DFT results

| compound | functional | specific grain-boundary energy [J/m^2] | grain-boundary free volume [Å] |
|---|---|---|---|
| Σ27(552) boundary in molybdenum | PET-MAD (a learned potential, grain ang: 22, relaxed ang: 14) | 1.958 | 0.245 |